{"formula": "gas-phase protolysis TaH3Cp2 + CH3OH → TaH2(CH3O)Cp2 + H2", "xc": "ωB97X-D3(BJ)", "r_Ta–O (new bond in product 1) [Å]": 2.02, "MBO of the newly formed Ta–O bond in product 1": 0.90, "Hirshfeld charge q(Ta) in the first product [e]": 0.41, "length of the new H-H bond in the second product [Å]": 0.76, "second-product Mayer bond order for the new H-H bond": 1.00}